Computed values

When rhombohedral LiBiZr2O6 (R3, no. 146) is calculated with MACE-MPA-0 (machine-learned potential), the Voigt–Reuss–Hill shear modulus is 34.52 GPa, the Young's modulus E in the Hill approximation is 90.80 GPa, the c11 is 149.4 GPa, the c12 is 59.38 GPa, the c13 is 40.58 GPa and the c33 is 157.9 GPa. When monoclinic ordered CdSnP0.5As1.5 (C2, no. 5) is calculated with DFT-r2SCAN, the Voigt–Reuss–Hill shear modulus is 27.24 GPa, the Young's modulus E in the Hill approximation is 70.64 GPa, the Poisson's ratio from the Hill-averaged bulk and shear moduli is 0.297, the polycrystalline P-wave velocity is 4.179 km s⁻¹, the shear sound speed (polycrystalline) is 2.247 km s⁻¹ and the elastic Debye temperature θD is 247.1 K. We ran PET-OMAD-S (machine-learned potential) on orthorhombic Ca3MgIn (Cmcm, no. 63) and found that its Voigt–Reuss–Hill shear modulus is 16.75 GPa, its Young's modulus E in the Hill approximation is 41.47 GPa, its Poisson's ratio from the Hill-averaged bulk and shear moduli is 0.238, its polycrystalline P-wave velocity is 4.166 km s⁻¹, its shear sound speed (polycrystalline) is 2.442 km s⁻¹ and its elastic Debye temperature θD is 257.5 K. When rhombohedral SnSi3C (R3m, no. 160) is calculated with PET-OMat-S (machine-learned potential), the Voigt–Reuss–Hill shear modulus is 42.09 GPa, the Young's modulus E in the Hill approximation is 108.1 GPa, the c11 is 128.1 GPa, the c12 is 44.01 GPa, the c13 is 58.46 GPa and the c33 is 194.1 GPa. We ran PET-MAD-S 1.6 (machine-learned potential) on trigonal Ba2SH2 (P-3m1, no. 164) and found that its Voigt–Reuss–Hill shear modulus is 25.03 GPa, its Young's modulus E in the Hill approximation is 60.88 GPa, its Poisson's ratio from the Hill-averaged bulk and shear moduli is 0.216, its polycrystalline P-wave velocity is 4.152 km s⁻¹, its shear sound speed (polycrystalline) is 2.499 km s⁻¹ and its elastic Debye temperature θD is 279.3 K. We ran DFT-PBEsol on tetragonal Sr2Pd2Ag (P4/mbm, no. 127) and found that its Voigt–Reuss–Hill shear modulus is 18.45 GPa, its Young's modulus E in the Hill approximation is 49.83 GPa, its c11 is 71.42 GPa, its c12 is 49.13 GPa, its c13 is 41.96 GPa and its c33 is 91.50 GPa. When In7GaTe4Se4 (Pm) is calculated with rVV10, the Voigt–Reuss–Hill shear modulus is 12.41 GPa, the Young's modulus E in the Hill approximation is 32.12 GPa and the Poisson's ratio from the Hill-averaged bulk and shear moduli is 0.294. We ran PET-OMAD-S (machine-learned potential) on orthorhombic Ti8NbWN10 (Cmmm, no. 65) and found that its Voigt–Reuss–Hill shear modulus is 150.1 GPa, its Young's modulus E in the Hill approximation is 384.0 GPa, its largest normal-mode wavenumber at the simulation cell's Brillouin-zone center is 610.6 cm-1, its Poisson's ratio from the Hill-averaged bulk and shear moduli is 0.280, its polycrystalline P-wave velocity is 8.370 km s⁻¹ and its shear sound speed (polycrystalline) is 4.630 km s⁻¹. We ran SevenNet-0 (machine-learned potential) on rhombohedral ordered Sc0.375In0.25Al0.375N (R3m, no. 160) and found that its Voigt–Reuss–Hill shear modulus is 85.13 GPa, its Young's modulus E in the Hill approximation is 225.4 GPa, its c11 is 337.9 GPa, its c12 is 194.2 GPa, its c13 is 115.3 GPa and its c33 is 391.4 GPa. We ran SevenNet-0 (machine-learned potential) on triclinic AgIrAu10 (P-1, no. 2) and found that its Voigt–Reuss–Hill shear modulus is 13.95 GPa, its Young's modulus E in the Hill approximation is 40.43 GPa, its largest normal-mode wavenumber at the simulation cell's Brillouin-zone center is 141.7 cm-1, its E_mix (ref. IrAu5 and AgAu5, both C2/m) is 14.41 meV per atom, its Poisson's ratio from the Hill-averaged bulk and shear moduli is 0.449 and its polycrystalline P-wave velocity is 2.921 km s⁻¹. We ran MACE-MPA-0 (machine-learned potential) on Ti4Mn4Co4Sn3Ge (P-43m) and found that its Voigt–Reuss–Hill shear modulus is 72.18 GPa, its Young's modulus E in the Hill approximation is 185.5 GPa, its largest normal-mode wavenumber at the simulation cell's Brillouin-zone center is 285.7 cm-1, its E_mix (ref. TiMnCoGe and TiMnCoSn, both F-43m) is 14.81 meV per atom, its Poisson's ratio from the Hill-averaged bulk and shear moduli is 0.285 and its polycrystalline P-wave velocity is 5.474 km s⁻¹. When tetragonal ordered Zn0.8Cd0.2S0.8Se0.2 (I-4, no. 82) is calculated with Stillinger-Weber (force field), the Voigt–Reuss–Hill shear modulus is 32.33 GPa, the Young's modulus E in the Hill approximation is 84.90 GPa, the c11 is 114.8 GPa, the c12 is 52.99 GPa, the c13 is 58.81 GPa and the c33 is 110.3 GPa. When monoclinic ordered Mg0.5Cd0.5I2 (P2/m, no. 10) is calculated with DFT (LDA), the Voigt–Reuss–Hill shear modulus is 11.61 GPa, the Young's modulus E in the Hill approximation is 29.73 GPa and the Poisson's ratio from the Hill-averaged bulk and shear moduli is 0.281. When tetragonal La5Ag3 (P4/mmm, no. 123) is calculated with MACE-MPA-0 (machine-learned potential), the Voigt–Reuss–Hill shear modulus is 15.86 GPa, the Young's modulus E in the Hill approximation is 41.27 GPa, the c11 is 54.52 GPa, the c12 is 30.74 GPa, the c13 is 25.93 GPa and the c33 is 41.67 GPa. When tetragonal LaY2In (I-4m2, no. 119) is calculated with MACE-MPA-0 (machine-learned potential), the Voigt–Reuss–Hill shear modulus is 25.50 GPa, the Young's modulus E in the Hill approximation is 63.56 GPa, the c11 is 62.14 GPa, the c12 is 33.23 GPa, the c13 is 27.48 GPa and the c33 is 75.62 GPa. We ran PET-OMAD-S (machine-learned potential) on rhombohedral Ta2VMo3 (R-3m, no. 166) and found that its Voigt–Reuss–Hill shear modulus is 63.23 GPa, its Young's modulus E in the Hill approximation is 173.1 GPa, its largest normal-mode wavenumber at the simulation cell's Brillouin-zone center is 395.1 cm-1, its E_mix (ref. TaV2 and TaMo2, both Fd-3m) is -43.54 meV per atom, its Poisson's ratio from the Hill-averaged bulk and shear moduli is 0.369 and its polycrystalline P-wave velocity is 5.024 km s⁻¹. We ran SevenNet-0 (machine-learned potential) on tetragonal NiIn3 (P4_2/mnm, no. 136) and found that its Voigt–Reuss–Hill shear modulus is 10.13 GPa, its Young's modulus E in the Hill approximation is 28.98 GPa, its c11 is 86.06 GPa, its c12 is 69.94 GPa, its c13 is 61.43 GPa and its c33 is 73.58 GPa. We ran PET-MAD-S 1.6 (machine-learned potential) on ZnCd2In3P3Se3 (Cm) and found that its Voigt–Reuss–Hill shear modulus is 24.42 GPa, its Young's modulus E in the Hill approximation is 64.28 GPa, its largest normal-mode wavenumber at the simulation cell's Brillouin-zone center is 340.4 cm-1, its E_mix (ref. CdInPSe and ZnInPSe, both R3m) is -1.676 meV per atom, its Poisson's ratio from the Hill-averaged bulk and shear moduli is 0.316 and its polycrystalline P-wave velocity is 4.220 km s⁻¹. When monoclinic AsPTe3 (C2/m, no. 12) is calculated with rVV10, the Voigt–Reuss–Hill shear modulus is 22.33 GPa, the Young's modulus E in the Hill approximation is 56.09 GPa, the largest normal-mode wavenumber at the simulation cell's Brillouin-zone center is 232.0 cm-1 and the Poisson's ratio from the Hill-averaged bulk and shear moduli is 0.256. When tetragonal ordered LiMg0.25Zn0.25Cd0.5As (I-42m, no. 121) is calculated with DFT-r2SCAN, the Voigt–Reuss–Hill shear modulus is 37.96 GPa, the Young's modulus E in the Hill approximation is 92.13 GPa, the largest normal-mode wavenumber at the simulation cell's Brillouin-zone center is 357.1 cm-1, the E_mix (ref. Li2MgCdAs2 and Li2ZnCdAs2, both P-4m2) is 1.968 meV per atom, the Poisson's ratio from the Hill-averaged bulk and shear moduli is 0.213 and the polycrystalline P-wave velocity is 4.784 km s⁻¹. We ran MEAM (force field) on cubic CrCo3 (Pm-3m, no. 221) and found that its Voigt–Reuss–Hill shear modulus is 76.20 GPa, its Young's modulus E in the Hill approximation is 203.3 GPa, its c11 is 284.3 GPa, its c12 is 163.8 GPa, its c44 is 89.17 GPa and its Poisson's ratio from the Hill-averaged bulk and shear moduli is 0.334. We ran PET-MAD-S 1.6 (machine-learned potential) on monoclinic AgInGa4Te8 (C2, no. 5) and found that its Voigt–Reuss–Hill shear modulus is 17.60 GPa, its Young's modulus E in the Hill approximation is 43.96 GPa and its Poisson's ratio from the Hill-averaged bulk and shear moduli is 0.249. We ran MACE-MPA-0 (machine-learned potential) on tetragonal Ti2Ni5Pd (I4/mmm, no. 139) and found that its Voigt–Reuss–Hill shear modulus is 92.86 GPa, its Young's modulus E in the Hill approximation is 239.3 GPa, its largest normal-mode wavenumber at the simulation cell's Brillouin-zone center is 275.9 cm-1, its E_mix (ref. TiPd3 and TiNi3, both Pm-3m) is 41.05 meV per atom, its Poisson's ratio from the Hill-averaged bulk and shear moduli is 0.289 and its polycrystalline P-wave velocity is 6.140 km s⁻¹. When monoclinic Rh3Co3Ru2 (P2/m, no. 10) is calculated with SevenNet-0 (machine-learned potential), the Voigt–Reuss–Hill shear modulus is 51.40 GPa, the Young's modulus E in the Hill approximation is 144.1 GPa, the largest normal-mode wavenumber at the simulation cell's Brillouin-zone center is 242.7 cm-1, the E_mix (ref. Rh3Co5 and Rh3Ru5, both P2/m) is 44.99 meV per atom, the Poisson's ratio from the Hill-averaged bulk and shear moduli is 0.402 and the polycrystalline P-wave velocity is 5.313 km s⁻¹.